DFT results

Formula	Symmetry	Theory	Result
La2Pt4Zn3Ga	P-4m2	r²SCAN	electronic density of states N(E_F) with SO coupling 0.47 per eV per atom
BaB2O4	Pbcn	r²SCAN shifted to the HSE06 gap	threshold energy for direct absorption of 1 per micrometer 6.86 eV; calculated energy difference ΔE (absorption onset minus band gap) 0.40 eV; threshold energy for direct absorption of 10 per micrometer 8.05 eV; linear absorption coefficient (direct transitions, 589 nm) 0.00 per μm; theoretical maximum power conversion efficiency of a 0.5 μm thick solar cell from direct absorption 0.0 %
Na2BiCuF8	P-1	r²SCAN shifted to the HSE06 gap	calculated energy difference ΔE (absorption onset minus band gap) 0.18 eV; threshold energy for direct absorption of 10 per micrometer 1.52 eV; linear absorption coefficient (direct transitions, 589 nm) 6.4 per μm; theoretical maximum power conversion efficiency of a 0.5 μm thick solar cell from direct absorption 21.2 %
CeRu2Ge2	I4/mmm	r²SCAN	interband part of Im ε(ω) at a photon energy of 0.5 eV 38; interband part of Im ε(ω) at a photon energy of 0.75 eV 39; interband part of Im ε(ω) at a photon energy of 1 eV 35; interband part of Im ε(ω) at a photon energy of 1.25 eV 19; interband part of Im ε(ω) at a photon energy of 1.5 eV 18; interband part of Im ε(ω) at a photon energy of 2 eV 19